Simulation summary

HSE06 hybrid DFT predicts that P-site H in cubic ordered Ga$_{0.25}$Al$_{0.75}$P in #215 (atomically ordered alloy) (remark: a charge may not be stable) has a lowest stable charge state q of -2 e.

r²SCAN with HSE06 band edges predicts that Sc-site Mo in cubic scandium oxide (Wyckoff 8a site, 6-fold coordinated by O, mean neighbour distance 2.12 Å) (remark: a charge may not be stable) has a lowest stable charge state q of -2 e.